Simulation summary

With r2SCAN+rVV10, we obtain for TiSn2O4 (space group P42/mbc, no. 135) a formation enthalpy of -2.3 eV atom⁻¹.

Calculations on Mo8Si15As (space group P4mm, no. 99) with DFT (LDA) yield a formation enthalpy of -0.5 eV atom⁻¹.

Calculations on SrScHf2N4 (space group C2/m, no. 12) with DFT-r2SCAN yield a formation enthalpy of -1.8 eV atom⁻¹.

With r2SCAN0, we obtain for TlCa23Zr3TaO32 (space group Fmm2, no. 42) a formation enthalpy of -3.2 eV atom⁻¹.

With r2SCAN+rVV10, we obtain for MgSn5Si4Se12 (space group P312) a formation enthalpy of -0.5 eV atom⁻¹.

With DFT-r2SCAN, we obtain for YB6 (space group Pm-3m, no. 221) a formation enthalpy of -0.5 eV atom⁻¹.

With DFT-r2SCAN, we obtain for Sr2OSe (space group Pmmn, no. 59) a formation enthalpy of -2.6 eV atom⁻¹.

Experimentally, CdTe (F-43m) has a formation enthalpy of -24 kcal/mol (300 K). With DFT-r2SCAN, we obtain for CdTe a formation enthalpy of -0.6 eV atom⁻¹.

With DFT-r2SCAN, we obtain for Li2MgHf2N4 (space group R-3m, no. 166) a formation enthalpy of -1.5 eV atom⁻¹.

With DFT-r2SCAN, we obtain for Ag7Mo4O16 (space group R-3m, no. 166) a formation enthalpy of -1.3 eV atom⁻¹.

Calculations on LiSr4BiTe3 (space group Pnma, no. 62) with r2SCAN+rVV10 yield a formation enthalpy of -1.7 eV atom⁻¹.

Calculations on Co2HfGe (space group Fm-3m, no. 225) with DFT-r2SCAN yield a formation enthalpy of -0.4 eV atom⁻¹.

With r2SCAN+rVV10, we obtain for KC6 (space group P63/mmc) a formation enthalpy of 0.0 eV atom⁻¹.

Calculations on Zn2PBr (space group Pna21, no. 33) with DFT-HSE06 yield a formation enthalpy of -0.6 eV atom⁻¹.

Calculations on Pb2ZrO4 (space group P42/mbc, no. 135) with DFT-HSE06 yield a formation enthalpy of -2.1 eV atom⁻¹.

With r2SCAN+U, we obtain for Mn8Sb15AsO33 (space group Pm, no. 6) a formation enthalpy of -1.6 eV atom⁻¹.